Calculated properties

cubic MgAu(110) contact to rhombohedral AlF3(01-12) by r²SCAN+rVV10 with HSE06 band edges (remark: this method failed a lab check: a barrier's change between two metals on one substrate) -> Schottky barrier Φn 2.95 eV, Schottky barrier Φp 7.80 eV